Compound; Space group; Case; Method; Result
CuMg₆Ni₁₁O₁₈; P1, #1; -; r2SCAN+U; net spin moment 0.0 μ_B/atom
Na₃Al₂H₆F₃; P6₃/m, #176; -; HSE06 hybrid DFT; calculated smallest direct band-gap energy E_g,dir 5.22 eV
EuBi₁₁O₁₁(SO₃)₆F; P1, #1; -; HSEsol; calculated band gap E_g 0.9 eV
Bi₂Mg₁₆Cd₇Te₂₃; P1, #1; (100) facet; r2SCAN meta-GGA; surface energy per unit area 0.3 J/m^2
Mo₅O₁₂; R-3c, #167; -; r2SCAN+U; "largest atom-resolved magnetic moment 1.63 μ_B; saturation magnetisation μ_0M_s 0.00 T; energetic preference for ferromagnetism over the lowest-lying alternative ordering -29 meV per magnetic atom"
copper indium telluride; I-42d, #122; (110) facet; r2SCAN meta-GGA; surface energy per unit area 0.3 J/m^2
Tl₄HfS₄; P2₁/c, #14; -; r2SCAN+rVV10; net spin moment 0.0 μ_B/atom
Cu2SO4; I41/amd; -; r2SCAN+U+rVV10; net spin moment 0.0 μ_B/atom